Calculated properties

According to DFT (r2SCAN), the (100) surface plane of Ag8Au (I4/mmm, No. 139) (8.6-Å-thick slab) has a vacuum work function of 4.07 eV.
At the SCAN+rVV10 level, the (100) surface of TiCoPtGa (I-4m2) (3.9 Å film) shows a vacuum work function of 4.47 eV.
According to DFT (PBEsol), a (010) thin film of ZrAuInTe3 (film thickness ~8 Å, plane indexed on the ordered lattice, Tl replacing the outermost In atoms) has a vacuum work function of 3.79 eV.
At the hybrid DFT (HSE06) level, the (010) surface plane of Ag4AuPd (C2/m, No. 12) (4.1-Å-thick slab) shows a vacuum work function of 4.53 eV.
According to DFT (r2SCAN), the (11-20) surface plane of InCuAgAu (P3m1, No. 156) (6.0-Å-thick slab) has a vacuum work function of 4.48 eV.
According to DFT (r2SCAN), the (100) surface of SmRh2B2C (I4/mmm) (3.8 Å film) (remark: doubtful: the cell isn't fully relaxed) has a vacuum work function of 3.77 eV.
According to DFT (PBEsol), a (10-10) thin film of Al5V (~13 Å slab cut parallel to {11-20} of the hexagonal parent structure, with In occupying the outermost Al sites) has a vacuum work function of 4.10 eV.
According to DFT (PBEsol), the (100) surface plane of Pd2La2Te (P4/mbm, No. 127) (11.7-Å-thick slab) has a vacuum work function of 2.72 eV.
At the hybrid DFT (HSE06) level, a (100) film of Nb2Se (about 14 Å thick, with Sb for the outermost Nb) (remark: doubtful: this k-mesh is coarse for a metal) shows a vacuum work function of 4.16 eV.
At the BEEF-vdW level, the (110) surface plane of Sc2SbTe (P4/mmm, No. 123) (8.7-Å-thick slab) shows a vacuum work function of 3.73 eV.
At the DFT (PBEsol) level, the (11-20) surface plane of WNb2HfN4 (P-6m2, No. 187) (4.5-Å-thick slab) shows a vacuum work function of 3.99 eV.
At the TASK level, a two-dimensional crystal of PdTaTe5 (Cmcm, No. 63) (1L) shows a vacuum work function of 4.66 eV.
At the DFT (r2SCAN) level, the (110) surface of Hf5CoZn4 (P4/mmm) (6.8 Å film) shows a vacuum work function of 4.34 eV.
At the DFT (r2SCAN) level, the (110) surface of VPtGa (I4mm) (3.9 Å film) shows a vacuum work function of 4.65 eV.
According to DFT (LDA), a (0001) thin film of W3Ti2 (approximately 9 Å thick, {111} in cubic notation, with germanium replacing the outermost titanium) has a vacuum work function of 5.17 eV.
At the HSEsol level, the (10-10) surface plane of LaC8 (P6/mmm, No. 191) (8.6-Å-thick slab) shows a vacuum work function of 1.57 eV.
According to DFT (PBEsol), the (110) surface plane of AuTaHf2 (P4/mmm, No. 123) (7.1-Å-thick slab) has a vacuum work function of 4.36 eV.
At the DFT (PBEsol) level, the (101) surface plane of Ga3Ni2Mn (P4/mmm, No. 123) (10.5-Å-thick slab) shows a vacuum work function of 4.42 eV.
According to DFT (PBEsol), a (10-10) thin film of Sn2InPd2Au (film thickness ~12 Å, plane indexed on the ordered lattice, Pb replacing the outermost Sn atoms) (remark: doubtful: the cells may differ in a second way, such as a distortion that only some of them made, so their differences needn't come from the stated change) has a vacuum work function of 4.01 eV.
According to DFT (r2SCAN), a (001) thin film of VScSb (around 13 Å in thickness, indices relative to the ordered structure's axes) has a vacuum work function of 3.73 eV.
At the hybrid DFT (HSE06) level, the (110) surface plane of Ni2MnSc3 (P4/mmm, No. 123) (6.6-Å-thick slab) shows a vacuum work function of 3.65 eV.
At the hybrid DFT (HSE06) level, the (100) surface of Ti8Si (I4/mmm) (8.6 Å film) shows a vacuum work function of 3.65 eV.
According to HISS, a sheet of In3Se4 (remark: doubtful) has a vacuum work function of 5.19 eV.
At the MS-PBEl level, the (101) surface plane of Sn2Rh2Sr (I4/mmm, No. 139) (4.1-Å-thick slab) shows a vacuum work function of 4.31 eV.
At the DFT (r2SCAN) level, the (001) surface plane of TaHfSi (I4/mmm, No. 139) (14.5-Å-thick slab) shows a vacuum work function of 3.25 eV.
According to SG4, the (110) surface plane of AlIrRuZr (F-43m, No. 216) (4.4-Å-thick slab) has a vacuum work function of 4.14 eV.
At the HISS level, the (010) surface plane of Ni2Pd4Ge2Si (Amm2, No. 38) (5.4-Å-thick slab) shows a vacuum work function of 4.68 eV.
According to vdW-DF2, the (100) surface of Sc2Co2Zn (Immm) (5.9 Å film) has a vacuum work function of 3.66 eV.
According to hybrid DFT (HSE06), the (010) surface plane of BiSc5 (Cmmm, No. 65) (7.0-Å-thick slab) has a vacuum work function of 3.77 eV.
According to hybrid DFT (HSE06), the (111) surface plane of Al2Y6N (Fm-3m, No. 225) (16.4-Å-thick slab) has a vacuum work function of 3.54 eV.
At the DFT (PBEsol) level, the (110) surface plane of AlMoNbTi (P4mm, No. 99) (4.6-Å-thick slab) shows a vacuum work function of 4.77 eV.
According to DFT (LDA), a two-dimensional crystal of TaZrHfSe6 (R3, No. 146) (N = 2 layers) has a vacuum work function of 5.27 eV.